First-principles data

vacuum-separated HfO2 (011) slab containing 8 cation planes and constructed from the non-centrosymmetric orthorhombic structure (space group Pca2_1), P along c, 1 F⁻ added to the P+ surface and 1 H⁺ to the P− surface per 37 Å² by HSE06 on r²SCAN+rVV10 geometries (remark: not checked against measurements; the bare film is only metastable) → reaction energy relative to the bare film per pair of charges added to the surfaces, with uptake of HF (negative if favorable) -3.349 eV